{"formula": "SrIr", "sg": "#63", "xc": "r²SCAN", "smallest iridium–iridium separation d_min [Å]": 2.39, "nearest-neighbour bond length d(Sr–Ir) [Å]": 3.06}
{"formula": "CdC2O4·3H2O", "sg": "#2", "xc": "r²SCAN+rVV10", "mdh* [m_0]": 12, "hole effective density of states (Nv) at 300 K [cm⁻³]": 1e+21, "E(VB) − E(VB−1) [eV]": 0.00}
{"formula": "Ca2Zn", "sg": "C2/m", "xc": "r²SCAN", "smallest zinc–zinc separation d_min [Å]": 2.63, "nearest-neighbour bond length d(Ca–Zn) [Å]": 3.11}
{"formula": "LiCd2IO6", "sg": "#148", "xc": "r²SCAN", "electron effective mass [m_0]": 0.34}
{"formula": "Ca3Pt7B2", "sg": "R-3m", "xc": "r²SCAN", "E_f [eV/atom]": -0.92}
{"formula": "LaZrIr", "sg": "#129", "xc": "r²SCAN", "remark": "metallic, and in good metals electrons carry most of the heat", "Pugh's ratio B/G": 4.88, "longitudinal sound velocity [km/s]": 3.65, "transverse acoustic velocity [km/s]": 1.47, "Debye velocity [km/s]": 1.66, "θD [K]": 169, "glass limit of κ_lat [W m⁻¹ K⁻¹]": 0.43}
{"formula": "Tl2PbHfTe4", "sg": "C2/c", "xc": "r²SCAN+rVV10", "occupation n_6s per Tl atom": 1.9, "thallium 6s band centre (filled states only, valence band top at zero) [eV]": -5.57, "occupation n_6p per Tl atom": 1.1, "occupation n_6s per Pb atom": 1.9, "lead 6s band centre (filled states only, valence band top at zero) [eV]": -8.16, "occupation n_6p per Pb atom": 1.8}
{"formula": "SrLa2SnO6", "sg": "#146", "xc": "r²SCAN", "∂Eg/∂p [meV/GPa]": 58.8, "theoretical band-gap deformation potential dE_g/d ln V [eV]": -5.60, "theoretical slope of the minimum direct gap vs. ln(V/V0) [eV]": -6.30, "hydrostatic bulk modulus [GPa]": 95.2}
{"formula": "RbICl4", "sg": "#140", "xc": "r²SCAN+rVV10 shifted to the HSE06 gap", "threshold energy for direct absorption of 1 per micrometer [eV]": 3.62, "theoretical absorption onset energy minus bandgap [eV]": 0.16, "threshold energy for direct absorption of 10 per micrometer [eV]": 4.16, "linear absorption coefficient (direct transitions, 589 nm) [per μm]": 0.00, "ideal solar conversion efficiency of a 0.5 micron thick PV cell without phonon-assisted absorption [%]": 0.6}
{"formula": "CuZrF6", "sg": "I4/mmm", "xc": "r²SCAN", "electron effective mass [m_0]": 1.70}
{"formula": "La5PtAg4", "sg": "#123", "xc": "r²SCAN", "CIELAB lightness": 77, "CIELAB a*": -9, "CIELAB yellow-blue coordinate b*": 7, "CIELAB chroma C*": 11}
{"formula": "Sr4CrRuO8", "sg": "#65", "xc": "r²SCAN+U shifted to the HSE06 gap", "na(589 nm)": 3.45, "RI at 589 nm (along b)": 2.31, "refractive index along the c axis at 589 nm": 3.50}